{"compound": "H-covered Si(001)-2×1", "system": "band of the Si-H stretch of SiH bonded to three Si (one mode per cell) at the reacting site before the step H* + H* → H2(g) (at neighbouring atoms of two dimers in one row (Si-H and Sn-H)), 2.4 nm² cell", "method": "rev-vdW-DF2", "harmonic wavenumber [cm⁻¹]": 2080}
{"compound": "amorphous SiO2 surface carrying 4.1 × 10¹⁴ OH/cm²", "system": "band of the O-H stretch of weakly hydrogen-bonded OH bonded to Hf and Si (one mode per cell) at the reacting site before the step (O)2HfCl2* + H2O → (O)2HfCl(OH)* + HCl (earlier: HfCl4 binds at O-H and loses Cl as HCl, then the grafted group loses Cl as HCl to another O-H), 1.5 nm² cell", "method": "HSE06-D3(BJ)", "remark": "such values missed their lab check in r2SCAN+rVV10; one small patch, and a learned potential made the glass", "harmonic wavenumber [cm⁻¹]": 3718}
{"compound": "indium(III) phosphide (InP)", "system": "substitutional Se impurity at the P site adjacent to H at an interstitial site, charge 0, C3v symmetry, local vibrational mode: the highest of 2 found about its light atoms, mainly a stretch of In-H", "method": "r²SCAN", "remark": "rough, as the stretch pulls hard on its neighbours", "harmonic wavenumber [cm⁻¹]": 1327, "harmonic mode frequency ω (64-site supercell, Brillouin zone sampled at one point) [cm⁻¹]": 1322, "harmonic frequency with the defect's H replaced by D [cm⁻¹]": 941}
{"compound": "C-type yttrium(III) oxide", "system": "substitutional Hf impurity at the Y site adjacent to H at an interstitial site, charge 0, C1 symmetry, local vibrational mode: the 3rd highest of 3", "method": "HSE06 at r2SCAN's lattice", "harmonic wavenumber [cm⁻¹]": 942}
{"compound": "monoclinic HfO2(001) after amination, bearing bridging NH2 at 3.8 nm⁻² and bridging OH at 3.8 nm⁻²", "system": "band of the wag of NH2 bonded to two Hf (mixed with the twist of NH2 bonded to two Hf; 2 modes per cell) at the reacting site before the step N-H* + MoO2Cl2 → N-MoO2Cl* + HCl, 1.1 nm² cell", "method": "r2SCAN+rVV10", "remark": "such values missed their lab check in r2SCAN+rVV10", "intensity-weighted band center in the harmonic approximation [cm⁻¹]": 728, "harmonic wavenumber after deuteration (H → D) [cm⁻¹]": 563}
{"compound": "rhombohedral lanthanum aluminum oxide", "space_group": "R-3c", "system": "substitutional N impurity at the O site adjacent to an Al monovacancy, charge +1, C1 symmetry, local vibrational mode: the 2nd highest of 2, an asymmetric O-N-O stretch", "method": "HSE06 at r2SCAN's lattice", "remark": "its lab check passed, but had no case like this", "harmonic wavenumber [cm⁻¹]": 979}
{"compound": "bare Mo(110)", "system": "band of the symmetric stretch of H bonded to Mo and Si (mixed with the antisymmetric stretch of H bonded to Mo and Si; 2 modes per cell) at the reacting site before the step SiH3* → SiH2* + H* (earlier: SiH4 dissociates at its bond to H), 1.1 nm² cell", "method": "rev-vdW-DF2", "remark": "such values missed their lab check in r2SCAN+rVV10", "intensity-weighted band center in the harmonic approximation [cm⁻¹]": 1462}
{"compound": "NH2/NH-terminated β-Si3N4(0001) (6.0 NH2 nm⁻², 6.0 NH nm⁻²)", "system": "band of the antisymmetric Si-N stretch of N bonded to Hf and two Si (one mode per cell) at the reacting site after the step N-HfCl2(NH2)* + NH3 → N-HfCl(NH2)2* + HCl (earlier: HfCl4 binds at N-H and loses Cl as HCl, then NH3 replaces the grafted group's Cl with NH2, releasing HCl), 1.5 nm² cell", "method": "r2SCAN+rVV10", "remark": "such values missed their lab check in r2SCAN+rVV10; the product may have lower forms", "harmonic wavenumber [cm⁻¹]": 1080, "harmonic wavenumber after deuteration (H → D) [cm⁻¹]": 1078}
{"compound": "germanium (Ge)", "system": "Be at a substitutional site, at the measured lattice, charge -2, Td symmetry, local vibrational mode: the only one, 3-fold degenerate", "method": "HSE", "harmonic mode frequency ω (64-site supercell, Brillouin zone sampled at one point) [cm⁻¹]": 558}
{"compound": "GaN(10-10) (bare)", "system": "band of the symmetric Ga-N stretch of N bonded to three Ga and Hf (mixed with the skeletal bend at Ga bonded to four N; 2 modes per cell) at the reacting site after the step Hf(NMe2)4 → Hf(NMe2)3* + NMe2*, 1.0 nm² cell", "method": "r2SCAN+rVV10", "remark": "the product may have lower forms", "intensity-weighted band center in the harmonic approximation [cm⁻¹]": 445, "harmonic wavenumber after deuteration (H → D) [cm⁻¹]": 410}
{"compound": "bare Ir(111)", "system": "gain peak (mostly the symmetric N-H stretch of NH2 bonded to two Ir) in the infrared difference spectrum (after less before, reacting groups only, field normal to the surface, 20 cm-1 line width) of the step N2H4 → NH2* + NH2* (N2H4 dissociates at its N-N bond), 1.0 nm² cell", "method": "r2SCAN+rVV10", "remark": "such values missed their lab check in r2SCAN+rVV10; the product may have lower forms", "harmonic wavenumber [cm⁻¹]": 3405}
{"compound": "bare W(110)", "system": "band of the skeletal bend at CH bonded to two C and Ru (the lower in wavenumber of 2 such; 2 modes per cell) at the reacting site after the step RuCp2 → Ru(C5H5)* + C5H5*, 1.1 nm² cell", "method": "r2SCAN+rVV10", "remark": "such values missed their lab check in r2SCAN+rVV10; the product may have lower forms", "intensity-weighted band center in the harmonic approximation [cm⁻¹]": 589, "harmonic wavenumber after deuteration (H → D) [cm⁻¹]": 520}